Calculations on ordered Sn0.25Si0.75 [Pmmn] with LDA yield an enthalpy of formation of 0.1 eV atom⁻¹.
With PBEsol, we obtain for BaAgAu2Ga [I-4m2] an enthalpy of formation of -0.4 eV atom⁻¹.